DFT results

[DFT-r2SCAN] monoclinic Ti2CuAl in P2_1/m, +2.4% uniaxial strain along [100]: N(E) within ~0.2 eV of E_F = 0.719 states/eV per atom, energy relative to the unstrained structure = 3.257 meV atom⁻¹, uniaxial stress (tension positive) = 2.644 GPa
[DFT-PBEsol] tetragonal Sc3Fe2Au in P4/mmm (remark: doubtful: the average over energy may be far from the value at the Fermi level itself, and can even change the other way): N(E) within ~0.2 eV of E_F = 0.612 states/eV per atom